{"formula": "Zr2TiTaSi4", "sg": "Pmm2, orthorhombic", "xc": "r2SCAN meta-GGA", "mass per unit volume [g/cm^3]": 6.440, "mean nearest-neighbor separation [Å]": 2.619, "unit cell dimension a [Å]": 3.680, "length of lattice vector b [Å]": 7.516, "lattice parameter c [Å]": 4.881, "average distance from the Ta site to its 6 nearest neighbors [Å]": 2.624}